- SnPtS₄ in No. 10, freestanding sheet, 3L: PBE+D3(BJ) ionisation energy 6.0 eV
- chalcopyrite CdGeAs₂(110) surface, 8.4 Å thin film: PBEsol ionisation energy 5.0 eV
- rock-salt RbBr(001) surface, 6.8 Å thin film: PBEsol ionisation energy 5.9 eV
- Nb2O5 in Pmmn, (010) surface, 12.9 Å film: PBEsol ionisation energy 5.8 eV [observed: Nb2O5 (phase not stated): ionisation energy 7.79 eV]
- zinc-blende CdS(110) surface, 12.4 Å thin film: SCAN ionisation energy 6.3 eV [observed: CdS (phase not stated): ionisation energy 6.7 eV (single crystal, (110) face, 1x1 surface)]
- monoclinic Ga₂O₃(100) surface, 11.9 Å thin film: PBEsol+D3(BJ) ionisation energy 7.1 eV
- Ga3PAsSb in P3m1, (11-20) surface, 8.1 Å film: PBE ionisation energy 4.8 eV
- MgCdTe2 in R3m, (11-20) surface, 4.6 Å film: PBEsol ionisation energy 5.7 eV
- chalcopyrite ZnGeP2 in I-42d, (110) surface, 7.7 Å film: PBE0@PBE ionisation energy 6.1 eV
- Ca₂NCl(112̄0) surface in No. 164, 3.6 Å thin film: HSE06@PBE ionisation energy 3.5 eV
- In₃P₂As(010) surface in No. 44, 12.8 Å thin film: HSE06 ionisation energy 5.4 eV
- Si₂CN₄(100) surface in No. 41, 5.5 Å thin film: HSE06@PBE ionisation energy 7.3 eV